Computed values

Mg3Sb2 (space group P-3m1)
functional: DFT-PBEsol
remark: doubtful: the gap is so narrow that the bands may be crossed or inverted
calculated band gap: 0.07 eV
observed: band gap = 0.82 eV (0 K)